monoclinic Zn2Y3Si4 (space group C2/m) by vdW-DF2 (remark: doubtful: it includes the strain energy of another functional's geometry) → ΔEf -0.4 eV per atom